Computed values

Cd4HgZnTe6 [P3m1], [0001] axis strained uniaxially by +2% / PET-OMat-S (machine-learned potential) / strain-induced change in total energy: 2.454 meV/atom / applied uniaxial stress (σ > 0 for tension): 1.099 GPa
HfSi4C4Sn [Cm], (001) plane strained biaxially by +3% / GAM / strain-induced change in total energy: 12.65 meV/atom / avg. in-plane stress (+ = tension): 2.861 GPa
Y2CuGe6 [Amm2], +1% uniaxial strain along [010] / PET-OMat-S (machine-learned potential) / strain-induced change in total energy: 0.564 meV/atom / applied uniaxial stress (σ > 0 for tension): 0.938 GPa
Al5InP2As4 [P3m1], +2% uniaxial strain along [1-100] / PET-OMAD-S (machine-learned potential) / strain-induced change in total energy: 2.655 meV/atom / applied uniaxial stress (σ > 0 for tension): 1.876 GPa
La2Au2CuPt3 [Cm], -1.2% biaxial strain in the (001) plane / PET-OMat-S (machine-learned potential) / strain-induced change in total energy: 2.361 meV/atom / avg. in-plane stress (+ = tension): -1.522 GPa
Cu2In2Te3S [C2], [001] axis strained uniaxially by +1.6% / PET-OMat-S (machine-learned potential) / strain-induced change in total energy: 0.754 meV/atom / applied uniaxial stress (σ > 0 for tension): 0.537 GPa
ordered Si0.5Sn0.5 [P-3m1], [11-20] axis strained uniaxially by -1% / r2SCAN meta-GGA / strain-induced change in total energy: 0.967 meV/atom / applied uniaxial stress (σ > 0 for tension): -1.138 GPa
ordered In0.5Al0.5Sb [R3m], +2% equibiaxial strain in (0001), other strain components zero / rev-vdW-DF2 / strain-induced change in total energy: 8.143 meV/atom / avg. in-plane stress (+ = tension): 1.851 GPa
SrAg2GeS4 [Pmn21], +3% equibiaxial strain in (100), other strain components zero / PET-OMat-S+D3(BJ) (machine-learned potential) (remark: doubtful: it relaxed to a cell whose proportions differ from the given one's by over 8%) / strain-induced change in total energy: 9.477 meV/atom / avg. in-plane stress (+ = tension): 2.027 GPa
NiPdAuZn3 [I4/mmm], (110) plane strained biaxially by +0.75% / PET-OMAD-S (machine-learned potential) / strain-induced change in total energy: 0.895 meV/atom / avg. in-plane stress (+ = tension): 1.473 GPa
LaScO2Se [Cmcm], [100] axis strained uniaxially by +2.4% / MACE-MPA-0 (machine-learned potential) / strain-induced change in total energy: 4.776 meV/atom / applied uniaxial stress (σ > 0 for tension): 3.509 GPa
Hf3FeCo2 [P-3m1], +2.25% [11-20]/[1-100] shear strain / MACE-MPA-0 (machine-learned potential) / strain-induced change in total energy: 1.549 meV/atom / shear stress τ: 1.416 GPa
Nb4MoSi3C8 [P3m1], (0001) plane strained biaxially by -0.8% / PET-OMAD-S (machine-learned potential) / strain-induced change in total energy: 1.567 meV/atom / avg. in-plane stress (+ = tension): -2.541 GPa
SrCaNb2O6 [Pmn21], [010] axis strained uniaxially by +0.75% / PET-OMat-S (machine-learned potential) / strain-induced change in total energy: 0.365 meV/atom / applied uniaxial stress (σ > 0 for tension): 1.158 GPa
In7Pb5 [Pmm2], +2.25% biaxial strain in the (001) plane / DFT (PBEsol) (remark: doubtful) / strain-induced change in total energy: 3.044 meV/atom
α-lithium nitride, (0001) plane strained biaxially by -1.2% / PET-OMat-S (machine-learned potential) / strain-induced change in total energy: 1.676 meV/atom / avg. in-plane stress (+ = tension): -2.068 GPa
K2NaLaF6 [I4/m], +0.75% biaxial strain in the (001) plane / r2SCAN meta-GGA / strain-induced change in total energy: 0.109 meV/atom / avg. in-plane stress (+ = tension): 0.479 GPa
ScTe2 [Immm], +1.5% strain along [010], no Poisson relaxation / r2SCAN meta-GGA (remark: doubtful) / strain-induced change in total energy: 2.097 meV/atom
AgCuAu3Sn3 [P3m1], (10-10) plane strained biaxially by -3% / DFT (PBEsol) (remark: doubtful) / strain-induced change in total energy: 8.447 meV/atom
wurtzite-stannite Ag2HgSnSe4, [001] axis strained uniaxially by -2% / MACE-MPA-0 (machine-learned potential) / strain-induced change in total energy: 1.816 meV/atom / applied uniaxial stress (σ > 0 for tension): -0.980 GPa
In6AlP5Sb2 [R3m], -2.4% biaxial strain in the (0001) plane / DFT (PBEsol) / strain-induced change in total energy: 12.19 meV/atom / avg. in-plane stress (+ = tension): -3.008 GPa
W4Se5Te3 [P3m1], +2% biaxial strain in the (0001) plane / DFT-LDA / strain-induced change in total energy: 10.60 meV/atom / avg. in-plane stress (+ = tension): 3.895 GPa
WAu4 [I4/m], [100] axis strained uniaxially by +1% / DFT (PBEsol) / strain-induced change in total energy: 0.356 meV/atom / applied uniaxial stress (σ > 0 for tension): 0.749 GPa
Zr3GeO8 [I-42m], +2.4% [001]/[110] shear strain / r2SCAN meta-GGA / strain-induced change in total energy: 0.605 meV/atom / shear stress τ: 0.739 GPa
ordered In0.875Al0.125Sb [Amm2], [010] axis strained uniaxially by -1% / r2SCAN meta-GGA / strain-induced change in total energy: 0.692 meV/atom / applied uniaxial stress (σ > 0 for tension): -0.648 GPa
UMn2Ge2 [I4/mmm], +2.4% biaxial strain in the (001) plane / MACE-MPA-0 (machine-learned potential) / strain-induced change in total energy: 6.641 meV/atom / avg. in-plane stress (+ = tension): 2.609 GPa
wurtzite zinc sulfide [P63mc], (11-20) plane strained biaxially by +3% / Stillinger-Weber (force field) / strain-induced change in total energy: 10.55 meV/atom / avg. in-plane stress (+ = tension): 2.887 GPa
NbCoCu4 [F-43m], +3% equibiaxial strain in (001), other strain components zero / r2SCAN meta-GGA (remark: doubtful) / strain-induced change in total energy: 28.19 meV/atom
Y2ScAlN4 [C2/m], +2% uniaxial strain along [010] / DFT-LDA / strain-induced change in total energy: 4.128 meV/atom / applied uniaxial stress (σ > 0 for tension): 5.538 GPa
Sc5CuSe6S2 [R3m], (0001) plane strained biaxially by +0.5% / DFT (PBEsol) / strain-induced change in total energy: 0.298 meV/atom / avg. in-plane stress (+ = tension): 0.488 GPa
Ge [P43212], -0.5% biaxial strain in the (001) plane / MACE-MPA-0 (machine-learned potential) / strain-induced change in total energy: 0.495 meV/atom / avg. in-plane stress (+ = tension): -0.725 GPa
Li2NiBr5 [Cm], +1.6% equibiaxial strain in (010), other strain components zero / PET-OMat-S (machine-learned potential) / strain-induced change in total energy: 1.042 meV/atom / avg. in-plane stress (+ = tension): 0.359 GPa